Crystal, Space group, System, Theory, ⟨d_NN⟩ [Å], Shortest center-to-vertex distance in the Se coordination polyhedron [Å], Largest Se–ligand distance in the first coordination shell [Å]
Bi1 Cu1 O1 Se1, P4/nmm, "+1.6% uniaxial strain along [100], other dimensions held", DFT (PBE), 2.438, 2.527, 2.539